First-principles data

Al1 Bi2 Fe1 O6 (Pmm2) (-1% (001) biaxial strain) was studied in LDA (remark: not the ground state), where its magnetic moment equals 0.50 μB per atom.
Within GGA-PBE, As2 Ni1 (Pa-3) (with the lattice vectors of PtAs₂) is found to have a Poisson's ratio (Hill average) of 0.209, a longitudinal speed of sound in a polycrystal of 4.206 km/s, a transverse speed of sound in a polycrystal of 2.550 km/s and an elastic Debye temperature of 317.1 K.
Within GGA-PBE, ordered GaTe₀.₇₅S₀.₂₅ (Cmmm) is found to have a density of 5.277 g/cm³, a mean distance to the nearest neighbour of 2.746 Å, a lattice constant a of 6.611 Å, a lattice constant b of 11.48 Å, a lattice constant c of 11.50 Å and a mean distance from the Ga site to its first shell of neighbours of 3.174 Å.
Within PET-OMAD-S (machine-learned potential), C1 Sn3 (Pmn2₁) is found to have a formation energy of 0.56 eV per atom.
In2SeS (Pmn21) was studied in r2SCAN+D3(BJ) (remark: doubtful: it includes the strain energy of another functional's geometry), where its formation energy equals -0.70 eV per atom.
Within GGA-PBE, Ca1 O2 Ru1 S1 (P4/mmm) (with the lattice vectors of SrRuO₂S) is found to have a density of states within about 0.2 eV of the Fermi level of 0.663 states/eV per atom and a spin polarisation near the Fermi level of 19.05 %.
C4 Hf3 W3 Zr2 (P3m1) (+3.6% (0001) biaxial strain) was studied in LDA, where its calculated band gap equals 0.00 eV.
Within LDA, an ultrathin sheet of Hf1 S2 Se2 Ti1 (under an in-plane biaxial strain of -1.6%) is found to have a calculated band gap of 0.00 eV.
Within PBE+D3, ordered Rb₀.₅Li₀.₅S (P3m1) is found to have a hole mass (harmonic mean over directions) of 1.434 m_e.
Ca1 Fe4 Mg1 O8 (Pmn2₁) was studied in r²SCAN, where its calculated gap between filled and empty bands at the mesh's k-points, which can be wider than the band gap (0 if under 0.1 eV) equals 1.31 eV.
Within GGA-PBE, Co2NiSn2S2 (C2/m) (remark: without LO-TO splitting) is found to have a highest zone-center phonon of 388 cm⁻¹.
Within GGA-PBEsol, Fe1 Li2 O3 (C2/m) (ε_biax = +2% in the (001) plane, all other strains zero) is found to have a mean distance to the nearest neighbour of 1.936 Å, a shortest distance from Li to its first shell of neighbours of 1.991 Å and a longest distance from Li to its first shell of neighbours of 2.185 Å.
Within PET-OMAD-S (machine-learned potential), Pd4Se3S5 (R3) (+1.6% biaxial strain in the (0001) plane, other dimensions held) is found to have an energy relative to the unstrained cell of 5.668 meV/atom and a mean in-plane stress, positive in tension of 3.090 GPa.
Within GGA-PBEsol, Ba1 O6 Sr1 Ti2 (Pmm2) is found to have a lattice constant a of 3.928 Å, a lattice constant b of 7.852 Å, a lattice constant c of 3.966 Å, a density of 5.656 g/cm³, a mean distance to the nearest neighbour of 2.080 Å and a shortest distance from Ba to its first shell of neighbours of 2.758 Å.
N1 V1 (P4/nmm) (pressure: 8 GPa) was studied in vdW-DF-cx, where its density of states at the Fermi level equals 0.742 states/eV per atom and its mean Fermi velocity equals 4.655 10⁵ m/s.
Co2 Fe3 (Fmmm) (+2.25% (001) biaxial strain) was studied in LDA, where its magnetic moment equals 2.14 μB per atom.
Hf2 Nb1 Si4 V1 (Pmmm) was studied in PET-OMAD-S (machine-learned potential), where its volume equals 15.7 Å³ per atom.
Within GGA-PBE, body-centered tetragonal In is found to have an elastic constant C44 of 10.46 GPa. Experiment gives In (I4/mmm) a C44 of 6.52 GPa (tetragonal, single crystal).
An ultrathin sheet of Ga1 Se1 (uniaxial strain of +1.5% parallel to the shortest primitive vector, no Poisson relaxation) was studied in r²SCAN (remark: without LO-TO splitting), where its highest zone-center phonon equals 306 cm⁻¹.
Co3 Mn2 Ni3 (P-4m2) was studied in RPBE (remark: doubtful: it includes the strain energy of another functional's geometry), where its formation energy equals 0.01 eV per atom.
Ag1 Al1 Li4 Pt2 (R-3m) was studied in rev-vdW-DF2, where its calculated band gap equals 0.00 eV.
Within GGA-PBEsol, Hf3Ti3C4 (P3m1) is found to have a volume of 13.6 Å³ per atom.
Within GGA-PBE, Al1 Cu1 Te2 (P3m1) (-1% (0001) biaxial strain) is found to have an energy relative to the unstrained cell of 1.454 meV/atom and a mean in-plane stress, positive in tension of -0.914 GPa.
Within rev-vdW-DF2, Re1 Te2 (P-3m1) is found to have a density of states at the Fermi level of 0.562 states/eV per atom, a mean Fermi velocity of 3.740 10⁵ m/s, a spin polarisation near the Fermi level of 89.77 %, a largest spin moment on one atom of 1.007 μB and an energy relative to the R3m structure of 106.4 meV/atom.